First-principles data

formula & symmetry & method & calculated electronic band gap [eV] \\
\hline
olivine-type CoO4P & - & HSE06 & 2.91 \\
ordered Cs0.5Rb0.5FeCl4 & #12 & HSE06 & 3.65 \\
La6Ge2TeSe3 & C2/m & HSE06 & 0.00 \\
YIn3S6 & P21/m & HSE06 & 1.98 \\